First-principles data

r²SCAN with semicore states gives a Zn atom (bonded to 4 O at 1.88 to 2.10 Å) in amorphous Ga-Zn mixed oxide with a molar Ga-to-Zn ratio of 1:5 (non-defective cell, melt-quench realization 7) (remark: such values missed their lab check; a learned potential made the glass) a QCC C_Q for Zn-67 of -25.0 MHz.